First-principles data

| compound | symmetry | functional | result |
|---|---|---|---|
| Mg2 Rh1 Zr1 | P4mm, #99 | r2SCAN | mean Bader basin volume (Mg) 11.2 Å³; mean Bader basin volume (Zr) 24.5 Å³; mean Bader basin volume (Rh) 31.2 Å³ |
| Cu1 H1 Li1 O5 S1 | P21/m, #11 | r2SCAN | energy above hull 15 meV/atom; cohesive energy 4.23 eV/atom; density 3.05 g/cm³ |
| FeCrO3 | R-3 | r2SCAN+U | mean Bader basin volume (Fe) 7.8 Å³; mean Bader basin volume (Cr) 7.6 Å³; mean Bader basin volume (O) 11.4 Å³ |
| C10H8Br2HgN2S2 | C2/c | HSE06 | computed least direct gap 4.25 eV; computed band gap with spin-orbit coupling 4.20 eV; computed least direct gap with spin-orbit coupling 4.25 eV |
| MgRuIrO6 | P-31c | r2SCAN | volume 10.1 Å³ per atom |
| Rh2NbSi | P4/mmm | r2SCAN | absorption of a small sphere in water (400 to 700 nm) 11 μm²/μm³; absorption of a small sphere in water (700 to 1350 nm) 4.5 μm²/μm³ |
| B4 Ca1 Ru4 | P42/n, #86 | r2SCAN | colour CIELAB (L*) 75; colour CIELAB (a*) -2; colour CIELAB (b*) -1; colour CIELAB (C*) 2 |
| Au1 Br6 Tl1 | P-1, #2 | r2SCAN+rVV10 | volume 31.8 Å³ per atom |
| Bi1 In3 Se6 | P21/m, #11 | r2SCAN+rVV10 | elastic constant (C44) 16.6 GPa; elastic constant (C55) 16.4 GPa; elastic constant (C66) 10.0 GPa; elastic constant (C15) -1.3 GPa; elastic constant (C25) -3.1 GPa; elastic constant (C35) -3.5 GPa |
| Pb12Ta9O20F29 | I4/m | r2SCAN | computed least direct gap 3.58 eV; computed band gap with spin-orbit coupling 2.91 eV |
| Cs1 Nb1 Rb2 Te4 | I-42m, #121 | r2SCAN+rVV10 | formation energy -0.96 eV per atom |
| Ag2 Pd1 Sc3 | P4/mmm, #123 | r2SCAN | computed band gap 0.00 eV |